DFT results

## SrSiO3 [P-1]
a fit to the RPA's screening (on r2SCAN's bands) results
range-separation parameter: 1.40 Å⁻¹

## Sr3Sc4O9 [R3], (01-12) surface, another cut
DFT (r2SCAN) results
γ_surf: 1.0 J/m^2

## Cu3AsO4 [I-42m, #121]
DFT (r2SCAN) results
crystal density: 5.72 g/cm³
decomposition energy ΔEd (compound minus competing phases): 158 meV/atom
cohesive energy (E_coh): 3.94 eV atom⁻¹

## LiSn(PO4)(OH) [P-1, #2]
hybrid DFT (HSE06) results
computed smallest valence-to-conduction band separation at the same k-point: 4.17 eV